N12 predicts that C₄H₆N₄O₃S₂ in P1̄ (at 1 GPa) (remark: doubtful) has a hole mass (harmonic mean over directions) of 6.066 m_e.

HSEsol predicts that CaK2I4 in C2/m (on the lattice of CaTl2I4) (remark: doubtful) has a hole mass (harmonic mean over directions) of 1.135 m_e.

r2SCAN meta-GGA gives TiSiC₂ in P6₃mc (-0.75% uniaxial strain along [11-20]) (remark: doubtful) a hole mass (harmonic mean over directions) of 1.496 m_e.

r2SCAN meta-GGA predicts that Cd3Zn2S2Te3 in Imm2 has a hole mass (harmonic mean over directions) of 0.290 m_e.

r2SCAN+D3(BJ) predicts that Na₂Bi₂O₂SSe in P4mm has a hole mass (harmonic mean over directions) of 0.766 m_e.

PBEsol+U predicts that LaTlS₂ (lanthanum thallium sulfide) in R3̄m has a hole mass (harmonic mean over directions) of 0.394 m_e.

TM gives zinc telluride in R3m a hole mass (harmonic mean over directions) of 0.264 m_e. Experiment gives ZnTe (F-43m) a hole mass of 0.68 m_e.

rSCAN predicts that ZrSnSe₂S₂ in P4̄ (at 4.5 GPa) (remark: doubtful) has a hole mass (harmonic mean over directions) of 0.946 m_e.

rev-vdW-DF2 predicts that orthorhombic lead(II) oxide (at 2 GPa) has a hole mass (harmonic mean over directions) of 1.809 m_e.

GFN1-xTB (tight binding) predicts that W₂MoS₅Te in P3m1 (remark: doubtful: it relaxed to a cell whose proportions differ from the given one's by over 8%) has a hole mass (harmonic mean over directions) of 1.130 m_e.

r2SCAN+rVV10 gives tin monoxide in Pmn2₁ (+2.25% shear strain between [100] and [001]) a hole mass (harmonic mean over directions) of 0.717 m_e.

r2SCAN meta-GGA predicts that C10H7I2NO3S in P-1 has a hole mass (harmonic mean over directions) of 4.911 m_e.